DFT results

Calculations on the holmium nickel arsenide Ho₂NiAs₂ in P6₃/mmc with DFT (r2SCAN) yield a states at the Fermi level per eV per atom of its element (Ho 5d) of 0.32, a states at the Fermi level per eV per atom of its element (Ni 3d) of 0.24, a states at the Fermi level per eV per atom of its element (As 4s) of 0.001 and a states at the Fermi level per eV per atom of its element (As 4p) of 0.070.
With DFT (r2SCAN), we obtain for the nickel indium selenide Ni₂InSe₃ in P3̄m1 a states at the Fermi level per eV per atom of its element (Ni 3d) of 0.35, a states at the Fermi level per eV per atom of its element (In 5s) of 0.16, a states at the Fermi level per eV per atom of its element (In 5p) of 0.17 and a states at the Fermi level per eV per atom of its element (Se 4p) of 0.23.
Calculations on La5Al2Se2 in Cmce with r2SCAN+rVV10 yield a states at the Fermi level per eV per atom of its element (La 5d) of 1.27, a states at the Fermi level per eV per atom of its element (La 4f) of 0.10, a states at the Fermi level per eV per atom of its element (Al 3p) of 0.42 and a states at the Fermi level per eV per atom of its element (Se 4p) of 0.061.
With r2SCAN+rVV10, we obtain for Sn₃HgSbP in P2₁/m a states at the Fermi level per eV per atom of its element (Hg 5d) of 0.011, a states at the Fermi level per eV per atom of its element (Sn 5s) of 0.048, a states at the Fermi level per eV per atom of its element (Sn 5p) of 0.35, a states at the Fermi level per eV per atom of its element (Sb 5s) of 0.041, a states at the Fermi level per eV per atom of its element (Sb 5p) of 0.18 and a states at the Fermi level per eV per atom of its element (P 3p) of 0.15.
With DFT (r2SCAN), we obtain for the palladium platinum bismuth antimonide PdPt₇Bi₂Sb₂ in I4/mmm a states at the Fermi level per eV per atom of its element (Pd 4d) of 0.99, a states at the Fermi level per eV per atom of its element (Pt 5d) of 0.49, a states at the Fermi level per eV per atom of its element (Bi 6s) of 0.049, a states at the Fermi level per eV per atom of its element (Bi 6p) of 0.44, a states at the Fermi level per eV per atom of its element (Sb 5s) of 0.045 and a states at the Fermi level per eV per atom of its element (Sb 5p) of 0.42.
With DFT (r2SCAN), we obtain for intermetallic LaPd₂Ga₅ in Immm a states at the Fermi level per eV per atom of its element (La 5d) of 0.42, a states at the Fermi level per eV per atom of its element (La 4f) of 0.12, a states at the Fermi level per eV per atom of its element (Pd 4d) of 0.16, a states at the Fermi level per eV per atom of its element (Ga 4s) of 0.047 and a states at the Fermi level per eV per atom of its element (Ga 4p) of 0.22.
With DFT (r2SCAN), we obtain for intermetallic Ti₂Mn₂Sn in Cmmm a states at the Fermi level per eV per atom of its element (Ti 3d) of 0.92, a states at the Fermi level per eV per atom of its element (Mn 3d) of 0.55, a states at the Fermi level per eV per atom of its element (Sn 5s) of 0.066 and a states at the Fermi level per eV per atom of its element (Sn 5p) of 0.27.
Calculations on Y₈P₃Te₄S in R3̄m with r2SCAN+rVV10 yield a states at the Fermi level per eV per atom of its element (Y 4d) of 0.54, a states at the Fermi level per eV per atom of its element (P 3p) of 0.055, a states at the Fermi level per eV per atom of its element (Te 5s) of 0.004, a states at the Fermi level per eV per atom of its element (Te 5p) of 0.077 and a states at the Fermi level per eV per atom of its element (S 3p) of 0.042.
Calculations on intermetallic Pt₂Cu₅Ga in Pbam with DFT (r2SCAN) yield a states at the Fermi level per eV per atom of its element (Pt 5d) of 0.19, a states at the Fermi level per eV per atom of its element (Cu 3d) of 0.077, a states at the Fermi level per eV per atom of its element (Ga 4s) of 0.053 and a states at the Fermi level per eV per atom of its element (Ga 4p) of 0.29.
With DFT (r2SCAN), we obtain for intermetallic BaNi₂Rh in R3̄m a states at the Fermi level per eV per atom of its element (Ba 5d) of 0.11, a states at the Fermi level per eV per atom of its element (Ni 3d) of 1.73 and a states at the Fermi level per eV per atom of its element (Rh 4d) of 1.93.
With DFT (r2SCAN), we obtain for intermetallic BaAg₂Sn₂ in P4/nmm a states at the Fermi level per eV per atom of its element (Ba 5d) of 0.51, a states at the Fermi level per eV per atom of its element (Ag 4d) of 0.084, a states at the Fermi level per eV per atom of its element (Sn 5s) of 0.059 and a states at the Fermi level per eV per atom of its element (Sn 5p) of 0.66.
With DFT (r2SCAN), we obtain for intermetallic Sc₄ZrRu in P4/mmm a states at the Fermi level per eV per atom of its element (Sc 3d) of 0.80, a states at the Fermi level per eV per atom of its element (Zr 4d) of 1.10 and a states at the Fermi level per eV per atom of its element (Ru 4d) of 0.11.
Calculations on MoAlP in I4mm with DFT (r2SCAN) yield a states at the Fermi level per eV per atom of its element (Mo 4d) of 0.19, a states at the Fermi level per eV per atom of its element (Al 3p) of 0.014 and a states at the Fermi level per eV per atom of its element (P 3p) of 0.024.
Calculations on intermetallic Ba₃Au₃In₈ in C2/m with DFT (r2SCAN) yield a states at the Fermi level per eV per atom of its element (Ba 5d) of 0.53, a states at the Fermi level per eV per atom of its element (Au 5d) of 0.093, a states at the Fermi level per eV per atom of its element (In 5s) of 0.076 and a states at the Fermi level per eV per atom of its element (In 5p) of 0.45.
With DFT (r2SCAN), we obtain for the barium rhodium silicide Ba₃Rh₄Si₁₆ in I4/mmm a states at the Fermi level per eV per atom of its element (Ba 5d) of 0.27, a states at the Fermi level per eV per atom of its element (Rh 4d) of 0.31 and a states at the Fermi level per eV per atom of its element (Si 3p) of 0.38.
Calculations on intermetallic Sc₆Rh₅Pd in Immm with DFT (r2SCAN) yield a states at the Fermi level per eV per atom of its element (Sc 3d) of 0.36, a states at the Fermi level per eV per atom of its element (Rh 4d) of 0.38 and a states at the Fermi level per eV per atom of its element (Pd 4d) of 0.32.